Calculated properties

Within DFT (r2SCAN), tetragonal AuCu in I4₁/amd, No. 141 is found to have a lattice constant a of 3.799 Å, a lattice constant c of 8.116 Å, a density of 14.77 g/cm³, a mean distance to the nearest neighbour of 2.686 Å and a shortest distance between two atoms of 2.686 Å. As measured, AuCu (tetra-auricupride, P4/mmm) has a density of 15.03 g/cm³.
hexagonal ordered Hf₀.₅Zr₀.₅As₀.₅P₀.₅ in P6̄m2, No. 187 was studied in DFT (r2SCAN), where its lattice constant a equals 3.737 Å and its lattice constant c equals 12.63 Å.
Within hybrid DFT (HSE06), tetragonal BeHg₃Te₄ in I4̄2m, No. 121 is found to have a lattice constant a of 6.324 Å, a lattice constant c of 12.59 Å, a density of 7.393 g/cm³, a mean distance to the nearest neighbour of 2.602 Å and a shortest distance between two atoms of 2.460 Å.
tetragonal Mg₁₄InBi in P4/mmm, No. 123 was studied in DFT (r2SCAN), where its lattice constant a equals 6.348 Å and its lattice constant c equals 9.113 Å.